First-principles data

PBEsol+D3(BJ) predicts that the (110) surface of Li2ClF in P4/mmm (4.8 Å film) (remark: doubtful: the cells may differ in a second way, such as a distortion that only some of them made, so their differences needn't come from the stated change) has a surface energy per unit area of 0.25 J m-2.
PET-OMAD-S+D3(BJ) (machine-learned potential) predicts that MgBrI in P3m1, #156 has a cell volume per atom of 27.9 Å³ per atom.
DFT (r2SCAN) gives a Pt2Mo-type Ni2V(001) slab in Immm, #71 (slab thickness = 15.0 Å) a workfunction of 4.95 eV.
PBE+D4 predicts that a (110)-oriented film of indium arsenide (InAs) (~9 Å thick, outermost As replaced by P) has an electron affinity (EA) of 4.17 eV.
DFT (r2SCAN) gives a neutral vanadium vacancy defect in zircon-type lutetium orthovanadate in I4_1/amd, #141 (cell size N_atoms = 36) a cell spin magnetic moment of 5 Bohr magnetons and a largest on-site spin moment of 1.086 Bohr magnetons.
DFT-PBE gives a neutral Si vacancy defect (site 3 of 3) in SnSi5C6 in R3, #146 (relative to the pure elements, supercell of 24 atoms) a formation energy of 7.61 eV.
DFT-PBEsol gives CsCrCl3 in C2/m (remark: not the ground state) a cell length a of 12.42 angstrom, a cell length b of 7.118 angstrom, a lattice parameter c of 6.131 angstrom, a calculated density of 3.571 g/cm3, an avg. NN distance rNN of 2.612 angstrom and a cell angle beta (conventional cell) of 91.05 °.
DFT-PBEsol gives InFe2Sb in P2_1, #4 a cell volume per atom of 15.7 Å³ per atom.
PBE+D3 gives the (110) surface of thortveitite-type Mg2As2O7 in C2/m (5.2 Å film) an ionization potential of 7.29 eV.
DFT-PBEsol predicts that an Al-for-Hg substitution (site 1 of 2) in ordered Mg0.2Hg0.8Te in F222, #22 (1 in every 12 substituted) has a cell length a of 6.509 angstrom, a cell length b of 6.509 angstrom, a lattice parameter c of 32.27 angstrom, a ⟨dNN⟩ (dopant site, 4-fold coordination) of 2.654 angstrom and a per-atom volume change ΔV/V0 of -0.234 %.
vdW-DF-cx gives Na4BrF3 in Pm-3m a cell volume per atom of 17.8 Å³ per atom.
PET-OMat-S+D3(BJ) (machine-learned potential) predicts that SnHfS2Se2 in Pm, #6 has an incompressibility of 33 GPa.
LAK gives neutral As on the Sb site in Al3As2Sb in P3m1, #156 (relative to the pure elements, supercell of 54 atoms) (remark: doubtful: it includes the strain energy of another functional's geometry) a formation energy of -1.08 eV.
WC predicts that P substituting for S in wurtzite CdS in P63mc (1 in 18) (remark: doubtful) has a cell spin magnetic moment of 0.375 Bohr magnetons and a largest on-site spin moment of 0.129 Bohr magnetons.
DFT-PBE predicts that the (100) surface of SnCd2F6 in I4/mmm (4.0 Å film) has a surface energy per unit area of 0.24 J m-2.
DFT-PBEsol predicts that CrTiH in Amm2, #38 has a transverse elastic wave velocity in the polycrystal of 3.577 km s⁻¹ and a ΘD (elastic) of 558.5 K.